Calculated properties

C2H2 on bare CoSi2(111) terminated by a Si-Co-Si trilayer, molecularly adsorbed at 0.91 per nm²
functional: r2SCAN+rVV10
remark: some Bader basins are ill defined
net Bader charge on the adsorbate: -1.53 e